Calculated properties

| Formula | Case | Method | Remark | Result |
|---|---|---|---|---|
| α-quartz SiO2(0001) with 9.7 geminal silanols per nm² | etch step (*O)2SiF2 + HCl(g) + NH3(g) → (*O)SiClF2 + *OH + NH3(g) (HCl breaking the Si-O back bond, with NH3 as the proton's relay), 1.44 nm² cell | r²SCAN+rVV10 | a proton is already shared or passed in the adsorbed state | zero-point vibrational energy (ZPVE) correction to the coadsorption energy of the two unreacted molecules 0.28 eV |
| (10-10)-oriented GaN with one Ga–NH$_{2}$ bond per surface Ga and one N–H bond per surface N | etch step *Ga + *NH2 + HCl(g) + H2O(g) → *Ga-Cl + H2O(g) + NH3(g) (HCl turning NH2 into NH3, with H2O as the proton's relay), 0.99 nm² cell | r²SCAN+rVV10 | - | zero-point vibrational energy (ZPVE) correction to the coadsorption energy of the two unreacted molecules 0.10 eV; zero-point vibrational energy (ZPVE) correction to the reaction energy, with reactants and products at infinite separation 0.07 eV |